[rev-vdW-DF2//r2SCAN+rVV10] methylated amorphous SiO2 (a model of SiOCH), with 2.8 Si-CH3 and 1.4 OH per nm², carrying the product of Ru(chd)(CO)3 → Ru(chd)(CO)2* + CO, reaction Ru(chd)(CO)2* + H2 → Ru(chd)(CO)(H2)* + CO, 1.45 nm² cell (remark: not checked against measurements; an approximate top, which may be no true saddle; an unconfirmed saddle; one patch of a glass that a learned potential made; the slab may have a lower form): activation barrier (from the adsorbed state) = 1.42 eV, transition-state energy (relative to the separated reactants) = 1.33 eV
[r2SCAN+rVV10] Si(111):F with one F per top Si, etch step (*Si)3Si• + COF2(g) → (*Si)3SiF + COF(g) (the dangling bond taking F from COF2), 1.15 nm² surface cell (remark: this method missed its lab check on barriers; semilocal DFT tends to lower or remove radicals' barriers): activation barrier (from the adsorbed state) = 1.21 eV, transition-state energy (relative to the separated reactants) = 0.92 eV, reverse barrier (from the adsorbed products) = 1.51 eV, overall barrier (largest rise from any state to a later one, desorption included) = 1.21 eV